TiIrCoAl (110) (space group No. 99) (6.4 Å film) was studied in r2SCAN, where its ⟨d_NN⟩ equals 2.493 angstrom, its slab thickness d between the centres of the outermost atoms equals 4.483 angstrom and its minimum interatomic distance equals 2.371 angstrom.
BiGaO3 (space group No. 14) was studied in WC, where its theoretical largest spacing between adjacent energy levels near the Fermi level equals 2.930 eV and its theoretical energy gap between occupied and unoccupied states equals 2.930 eV.
Within r²SCAN+D4, neutral Li_i in In2Ga5AlP8 (space group No. 156) (48-atom cell, from the pure elements) (remark: doubtful: it includes the strain energy of another functional's geometry) is found to have an E_f of 0.51 eV.
AgCuAl3 (11-20) (space group No. 164) (8.4 Å film) was studied in r²SCAN+SOC, where its electronic density of states near the Fermi level (within about 0.2 eV) equals 0.316 states/eV per atom.
Within rVV10, MgVI4 (space group No. 10) (remark: without LO-TO splitting) is found to have a highest Γ-point phonon frequency of 230 cm^-1.
Within HSEsol, Sc3GaO (10-10) (space group No. 194) (5.3 Å film) is found to have a theoretical band gap E_g of 0.00 eV.
Within r2SCAN, CaSn2Bi2 (0001) (space group No. 166) (8.9 Å film) is found to have an IP of 4.03 eV.
Zr_Ta in TaWGe (space group No. 157) (1 in 9) was studied in HSE06, where its electronic density of states near the Fermi level (within about 0.4 eV) equals 0.326 states/eV per atom.
Within r2SCAN, Au_Mg in MgSeO4 (magnesium selenate) (space group No. 62) (1 in 8) is found to have a cell spin magnetic moment of 1 Bohr magnetons and a maximum site-projected spin moment of 0.566 Bohr magnetons.
Within BLYP, neutral O_i in Co5NiSe8 (space group No. 119) (28-atom cell) is found to have an electronic density of states near the Fermi level (within about 0.4 eV) of 0.624 states/eV per atom.
MnFe3Co (space group No. 44) was studied in SCAN+rVV10, where its magnetic moment equals 2.48 μB per atom.
Within CHGNet 0.3.0 (machine-learned potential), Zn25Cd2 (space group No. 1) (middle pair) (remark: doubtful: the cells may differ in a second way, such as a distortion that only some of them made, so their differences needn't come from the stated change) is found to have a pair interaction energy E_int (negative values indicate attraction) of -0.034 eV.